Simulation summary

According to RPBE//r2SCAN+rVV10, a neutral Se atom on As's site in (111)A-oriented GaAs with a clean 2×2 surface (periodic surface cell, 1.66 nm²) (remark: r2SCAN+rVV10 missed its lab check; may include the trapping of the dopant's carrier) has an energy of segregation from the sixth to the second atomic layer at a threefold site, negative when favourable of -0.46 eV and a segregation energy to the 4th atomic layer from the 6th (negative = energetically favored) of -0.10 eV.